Computed values

## rhombohedral Al6O (R-3m), same cell size and shape as Ga6O
hybrid DFT (HSE06) results
computed Eg: 0.00 eV

## L12 Cu3Ag
SCAN results
computed Eg: 0.00 eV

## MgSnB4 (P6/mmm)
DFT (PBEsol) results
computed Eg: 0.00 eV

## tetragonal In4SbSe3 (I4/mmm), ε_biax = +0.5% in the (001) plane
DFT-LDA results
computed Eg: 0.00 eV